Formula	Space group	System	Theory	Remark	Result
Mg adatom on a free-standing 1T-SnS2 monolayer containing a single top-layer S vacancy	-	adsorption from the upper side, 47 sheet atoms per supercell	r2SCAN+rVV10	-	E_HOMO − E_vac (atom side) -5.64 eV; E_LUMO − E_vac (atom side) -4.68 eV
Ag_3/F-TiN(111) (full F layer on the next N sites)	-	most stable structure that is 3D or stands on the surface	r2SCAN+rVV10	an idealized termination	shortest Ag-Ag bond length in the cluster 2.61 Å; minimum distance to surface F atoms 2.41 Å; net Bader charge of the cluster 0.62 e; total Hirshfeld spin moment of the cluster 0.2 Bohr magnetons; cluster adhesion energy referenced to the unrelaxed gas-phase cluster in its supported shape (positive means bound) 0.84 eV
gas-phase reaction AsCl2(NHMe) → AsCl2 + NHMe	-	-	PBE0-D3(BJ)	not checked against measurements	bond dissociation enthalpy, ΔH_298 262.5 kJ/mol; entropy change of the reaction at 298 K and 1 bar 174 J/(mol K)
a-InGaZnO (In:Ga:Zn = 4:1:1)	-	O atom (bonded to 2 In, 1 Ga and 1 Zn; 3.59 Å from the defect) at interstitial H (charge +1; as a hydroxyl; nearest metals Ga at 2.4 Å, In at 2.6 Å, In at 2.6 Å, In at 2.9 Å and Ga at 3.2 Å)	r2SCAN	not checked against measurements; a learned potential made the glass; without the cell's charged background, about 0.2 eV higher per unit of positive charge; with the core hole its sign may differ	initial-state chemical shift of the O 1s binding energy from its mean in the defect-free film 0.13 eV; O 1s binding energy shift in the initial-state approximation, relative to the same atom without the defect 0.20 eV
gas-phase dissociative electron attachment e⁻ + BCl2(OSiMe3) → BCl(OSiMe3) + Cl⁻	-	-	r2SCAN-D4//ωB97X-D3(BJ)	not checked against measurements	thermochemical threshold at 0 K 1.45 eV
HZO	Pc	complex of Ti incorporated on the Hf sublattice and H in an interstitial position (Ti_Hf–H_i), atomically ordered alloy, global-minimum geometry for each charge state q	r2SCAN	not checked against measurements	Ω_rel for q = +1 with EF at the valence-band maximum -3.3 Å³; relaxation volume ΔV_rel of the +1 charge state, Fermi energy at the conduction band edge -1.2 Å³; rate of change of the formation energy with equibiaxial tensile strain in (001), charge +1, Fermi level at the top of the valence band 66 meV/%; strain derivative of the defect formation energy under uniaxial tension along [100], charge state +1, Fermi level at the VBM -4 meV/%
fluorinated anatase TiO2(101) at an F density of 10.3 per nm²	-	top Ti atom (originally bonded to 4 O and 2 F) carrying 3 CH3 (the surface has 3 F fewer), 1.16 nm² slab cell	r2SCAN+rVV10	a state may be metastable	Bader charge of the Ti atom 2.02 e; net Bader charge of all ligands -1.14 e; outward shift of the Ti atom 0.54 Å; shortest bond distance from the Ti atom to the surface 1.98 Å; remaining surface coordination of the Ti atom, ligands excluded 4
gas-phase ion-pair formation e⁻ + BH2Ph → BH2⁺ + Ph⁻ + e⁻	-	-	PBE0-D3(BJ)//ωB97X-D3(BJ)	not checked against measurements	thermochemical threshold at 0 K 12.54 eV
a free-standing (111) film of 5 cation layers cut from polar orthorhombic (Pca21) ZrO2	-	polar axis c, at +3% biaxial strain, bare	r2SCAN+rVV10	not checked against measurements; includes the effect of the field from its faces' net charge	excess stress per surface in the direction of the 7.39 Å cell edge (positive values tensile) 1.68 N/m; excess in-plane normal force per unit width per face perpendicular to the 7.39 Å cell edge (positive in tension) -0.44 N/m; magnitude of the excess stress σxy per face (x along the 7.39 Å cell edge) 0.03 N/m
quartz (silica)	P3_221	complex of B incorporated on the Si sublattice and N incorporated on the O sublattice (B_Si–N_O), charge +1, spin 1/2, about C1 symmetry, nucleus: O with 2 Si at 1.59 to 1.62 Å, 3.57 Å from the atom with the most spin	HSE06	-	isotropic ¹⁷O hyperfine constant A_iso -2.23 MHz; b(¹⁷O) in A∥ = a + 2b -3.15 MHz; nuclear quadrupole coupling constant of ¹⁷O -5.31 MHz; asymmetry parameter of the electric-field-gradient (EFG) tensor 0.33; net unpaired spin inside the atomic Voronoi polyhedron 0.015 electrons; l = 1 component of the spin population in the atom's PAW sphere 0.014 electrons
Hf-substituted rutile TiO2 (4 Hf_Ti per 8-f.u. cell)	-	space group Cm, single quasi-random configuration, relaxed stress-free cell	r2SCAN+rVV10	not checked against measurements	ECoN(Hf) 6; maximum atomic displacement of Hf relative to its ideal position 0.07 Å; maximum atomic displacement of O relative to its ideal position 0.11 Å
a-InGaZnO (In:Ga:Zn = 1:3:6)	-	O atom (of a hydroxyl; neighbours Ga at 1.99 Å (which has 4 O), Zn at 2.03 Å (4 O), Zn at 2.15 Å (4 O); H at 0.969 Å; 0.97 Å from the defect) at interstitial H (charge +1; as a hydroxyl; nearest metals Ga at 2.4 Å, Zn at 2.4 Å, Zn at 2.6 Å, Ga at 3.2 Å and Zn at 3.4 Å)	HSE06 on r2SCAN geometries	such values missed their lab check; a learned potential made the glass	C_Q (e²qQ/h) of ¹⁷O -6.30 MHz; EFG tensor asymmetry 0.38
the intrinsic stacking fault on (111) in a random diamond-cubic Si0.833Ge0.167 alloy	-	without segregation	r2SCAN	-	dilation normal to the fault plane 0.04 Å
oxygen interstitial (O_i) in amorphous In2O3	-	where at net charge 0 the defect is a peroxide dumbbell, its two O ends bound to In at 2.23/2.31/2.49 Å and 2.16/2.43 Å respectively	HSE06	a learned potential made the glass; not checked against measurements, and a related check on crystals missed; one site in one model	trap level Et − Ev (-2/0) 1.50 eV
copper	Fm-3m	interstitial-interstitial C–O complex, supercell size: 108 sites	PBEsol on rescaled r2SCAN geometries	not checked against measurements; may not be converged with the k-mesh; only an order of magnitude, with no vibrational entropy	log₁₀ Keq for the pairing reaction X + Y ⇌ XY at 100 °C (dilute limit, concentrations normalized per host atom) 2.2; log₁₀ Keq for the pairing reaction X + Y ⇌ XY at 400 °C (dilute limit, concentrations normalized per host atom) 1.8
the gas-phase dissociation SeH(SMe)⁺ → Se(SMe)⁺ + H	-	-	ωB97M-V//ωB97X-D3(BJ)	not checked against measurements	dissociation energy at 0 K 2.95 eV
rutile-phase TiO2 containing 2 Al in place of Ti and 1 vacant O site per 12 formula units	-	cell relaxed to zero stress, most favorable configuration found, in space group Pm	r2SCAN+rVV10	not checked against measurements	mean Ti–X distance (X = bonded atom) 1.943 Å; length of the shortest bond to any titanium atom 1.827 Å; ECoN(Ti) 5.7; maximum atomic displacement of Ti relative to its ideal position 0.45 Å; mean Al–X distance (X = bonded atom) 1.847 Å; length of the shortest bond to any aluminum atom 1.791 Å
Ga2O3 with an amorphous structure	-	O atom (bonded to 3 Ga; 3.03 Å from the defect) at interstitial H (charge +1; as a hydroxyl; nearest metals Ga at 2.4 Å, Ga at 2.5 Å, Ga at 2.6 Å, Ga at 2.6 Å and Ga at 2.7 Å)	r2SCAN	such values missed their lab check; a learned potential made the glass	C_Q (e²qQ/h) of ¹⁷O 5.80 MHz; EFG tensor asymmetry 0.13
bare Cu(111) against SiOCH (modelled by methylated amorphous SiO2 with 2.8 Si-CH3 and 1.4 OH per nm²)	-	initial uptake of bis(ethylcyclopentadienyl)ruthenium after the inhibitor pyridine (100 Pa; a full layer wherever it stays), P_prec = 10 Pa	transition-state theory on optB88-vdW//r2SCAN+rVV10 (no better than guessing on published processes)	r2SCAN+rVV10 missed its lab check on sticking probabilities; first steps on ideal surfaces, not a film's selectivity; one patch of a glass that a learned potential made; the limits are for a further step that takes 1 s or no time; the slab may have a lower form; this approach missed its lab check on selectivity; uptake on Cu(111) is rough; uptake on SiOCH may be too high	log10 uptake-rate ratio, Cu(111) over SiOCH, at 150 °C (lower bound) 9.4; log10 uptake-rate ratio, Cu(111) over SiOCH, at 250 °C (lower bound) 9.8; log10 uptake-rate ratio, Cu(111) over SiOCH, at 350 °C (lower bound) 7.6; upper limit of the log10 uptake-rate ratio Cu(111)/SiOCH at 150 °C 18.1; upper limit of the log10 uptake-rate ratio Cu(111)/SiOCH at 250 °C 13.2; upper limit of the log10 uptake-rate ratio Cu(111)/SiOCH at 350 °C 10.4
Si3N4 (amorphous, surface F: 4.3 nm⁻², surface NH: 4.3 nm⁻²)	-	etch step (*N)SiF3 + HF(g) + HF(g) → *NH + HF(g) + SiF4(g) (HF breaking the last Si-N back bond, with a second HF as the proton's relay; once the site has reacted with 2 HF), initial coordination shell of the reacting Si: 3 F at 1.57, 1.57 and 1.58 Å plus 1 N at 1.68 Å, scissile bond 1.68 Å, supercell area 1.16 nm²	r2SCAN+rVV10	its edge-sharing tetrahedra may be unusually reactive; one patch of a glass that a learned potential made; one site of one small amorphous model; the reference surface relaxed to a lower form; the surface is metastable, as it has a lower form	ΔZPE of reaction (isolated reactants to isolated products) 0.08 eV
o-HfO2(001) surface (polar Pca21 phase)	-	polar axis c, bare, lowest termination found, mean of both sides, with O²⁻ added on the polarization's positive face and O²⁻ taken off on its negative one	r2SCAN+rVV10	not checked against measurements	surface energy 2.35 J/m²
gas-phase bond fission of MoCl2(CO)2 yielding MoCl(CO)2 + Cl	-	-	CCSD(T)//ωB97X-D3(BJ)	not checked against measurements; a ground state's spin is unsure	BDE at 0 K 3.96 eV
bare W(110)	-	reaction HfCl4 → HfCl3* + Cl* at a full inhibitor layer of ethanol (bound by EtOH → C2H5O* + ½ H2; 6.7 per nm²), 1.48 nm² cell, gas at 10 Pa	transition-state theory on r2SCAN+rVV10	not checked against measurements; from a constrained structure, not a true saddle; includes a rearrangement of the surface; the inhibitors move aside, over an unknown barrier; the top may be a constrained point on the way into the layer; with estimated vibrations	Arrhenius activation energy of the reaction from the adsorbed state at 250 °C 1.10 eV; log10 of the frequency factor for reaction of the adsorbed molecule in s⁻¹ at 250 °C 12.1; log10 of the first-order rate constant for reaction of the adsorbed species, in s⁻¹, at 250 °C 1.6; log10 of the reaction probability per impingement at T = 250 °C -12.0
InGaZnO4 (amorphous, quench rate = 270 K/ps)	-	O atom (neighbours Ga at 1.87 Å (which has 4 O), Ga at 1.88 Å (4 O), Zn at 2.01 Å (3 O); 2.83 Å from the defect) at an O vacancy (charge +1; the missing O was bonded to 1 In and 3 Zn; nearest metals In at 1.6 Å, Zn at 1.9 Å, Zn at 2.3 Å, Zn at 2.4 Å and Ga at 3.6 Å)	LAK on r2SCAN geometries	a learned potential made the glass; this form is never the stable one in HSE06	Ns↑ − Ns↓ in the atom's PAW sphere 0.005 electrons; p contribution to the atom's net spin in its projector augmented-wave (PAW) sphere 0.067 electrons
4H-silicon carbide	-	complex of Ti incorporated on the Si sublattice and a Si vacancy defect (Ti_Si–Vac_Si), 4H polytype, charge -3, spin 1/2, on the hexagonal site of Si and the quasi-cubic site of Si, about C1 symmetry, nucleus: Si with 4 C at 1.83 to 1.91 Å, 1.83 Å from the atom with the most spin, the higher in isotropic coupling's size of 2 such	HSE06	the isotropic part lacks core polarization	²⁹Si isotropic hyperfine coupling constant 33.4 MHz; ²⁹Si anisotropic HFCC A_aniso (A∥ = A_iso + 2A_aniso) 0.89 MHz
decomposition Al(CH3)3F* → Al(CH3)3* + F* over Al-terminated γ-TiAl(110)	-	-	r2SCAN+rVV10//rev-vdW-DF2	the same calculation in rev-vdW-DF2 missed its lab check; the surface itself rearranges; DFT didn't follow the whole path; the slab's lower magnetic state isn't used; further bonds break past the saddle	activation barrier relative to the adsorbed reactant 0.71 eV
gas-phase reaction BCl3(py) → BCl3 + pyridine	-	py: pyridine	a collision-limit estimate on CCSD(T)//PBE0-D3(BJ)	not checked against measurements	log10 of the upper limit to the high-pressure-limit rate constant (s⁻¹) at 200 °C 6.0; log10 of the upper limit to the high-pressure-limit rate constant (s⁻¹) at 300 °C 8.2; log10 of the upper limit to the high-pressure-limit rate constant (s⁻¹) at 400 °C 9.7
first transition state in the aqueous cleavage of the Si-O bond of Si(OSi(OH)3)(OH)2-OSi(OH)3 (a cluster model of SiO2) by H3PO4	-	3 further explicit waters, etchant at 1 mol/L, associative path; at this point: Si-O forms	ωB97M-V/SMD//B3LYP-D4	-	Wiberg bond order between the central Si and the leaving O 0.68; IAO atomic charge at the Si centre 1.90 e; partial charge on the leaving oxygen from intrinsic atomic orbital analysis -1.02 e; Wiberg bond index (WBI) for the incipient Si–O bond 0.28
gas-phase dissociative ionization e⁻ + SiH(NHMe) → SiH + NHMe⁺ (rearranged) + 2 e⁻	-	-	B2GP-PLYP-D3(BJ)//ωB97X-D3(BJ)	not checked against measurements	thermochemical threshold at 0 K 10.24 eV
otherwise H-covered Si(001) with a (2×1) reconstruction	-	reaction CH3* + H* → CH4(g) (recombinative desorption) at the two atoms of one dimer (Si-CH3 and Ge-H), in-plane supercell area 2.36 nm²	r2SCAN+rVV10	other bonds change too; the surface rearranged as it relaxed	zero-point correction to the activation barrier -0.08 eV; difference in zero-point energy between the separated products and the reactant state (products minus reactant) 0.00 eV
gas-phase dissociative electron attachment e⁻ + Hf(CH2SiMe3)Cl3 → HfCl3 + CH2SiMe3⁻	-	-	B2GP-PLYP-D3(BJ)//ωB97X-D3(BJ)	not checked against measurements	thermochemical threshold at 0 K 2.84 eV
clean Co(0001)	-	(dimethylamino)trimethylsilane adsorbed, in-plane cell area 0.84 nm²	rev-vdW-DF2//r2SCAN+rVV10	this method missed its lab check on desorption	adsorption energy of the intact molecule, negative when bound -0.84 eV